DFT results

Crystal  Space group  Case  Theory  Remark  Result
Hf2GeO6  P-3m1  -  PBEsol  -  volume 10.2 Å³/atom
Ge9Si  R3m  -  SevenNet-0 (machine-learned potential)  -  lowest optical phonon at the zone centre (negative if imaginary) 33.13 cm⁻¹
MoVB4  P-6m2  -  PET-OMat-S (machine-learned potential)  -  volume 8.8 Å³/atom
LiInS2  P3m1  -  SCAN  doubtful: it includes the strain energy of another functional's geometry  energy of formation -1.05 eV/atom
Al4As3Sb  R3m  pressure: 4 GPa  SevenNet-0 (machine-learned potential)  without LO-TO splitting  top optical phonon 362 cm-1
Al2PAs  P-4m2  -  PET-OMAD-S+D3(BJ) (machine-learned potential)  -  shear modulus (Hill average) 38.17 GPa; Young's modulus (Hill average) 98.73 GPa; elastic constant C11 140.1 GPa; elastic constant C12 36.69 GPa; elastic constant C13 62.87 GPa; elastic constant C33 111.5 GPa
Rb2Te  P6_3/mmc  pressure: 4.5 GPa  PBE  -  hole mass (harmonic mean over directions) 0.386 m_e
NbTa3Si4  Pmmm  -  PET-OMat-S (machine-learned potential)  -  shear modulus (Hill average) 60.78 GPa; Young's modulus (Hill average) 162.5 GPa; Poisson's ratio (Hill average) 0.337; longitudinal speed of sound in a polycrystal 5.050 km/s; transverse speed of sound in a polycrystal 2.505 km/s; elastic Debye temperature 332.0 K
TaNa2O3  C2/m  -  optB86b-vdW  -  mean electron mass 2.02 m_e
SnSrLi2S4  I-42m  uniaxially strained by -1.2% along [100]  PBE+D3(BJ)  -  mean electron mass 0.70 m_e
SnTiMg4O8  F-43m  -  PBEsol  -  mean electron mass 0.35 m_e
TaTiC2  R-3m  -  PBE  -  density of states at the Fermi level 0.297 states/eV per atom; mean Fermi velocity 7.340 10⁵ m/s
Ga9Co3Mg2  Cmcm  -  PBE  -  lattice constant a 12.49 Å; lattice constant b 7.254 Å; lattice constant c 9.498 Å
TaW2  Fmmm  -  LDA  -  density of states within about 0.2 eV of the Fermi level 0.442 states/eV per atom; mean Fermi velocity 7.991 10⁵ m/s
Pt3CaSrO8  R3m  -2.4% axial strain along [11-20] at fixed cross-section  PET-OMAD-S (machine-learned potential)  -  energy relative to the unstrained cell 5.410 meV/atom; uniaxial stress, positive in tension -5.352 GPa
GeSi3O8  C2/m  -  revTPSS  -  energy of formation -2.47 eV/atom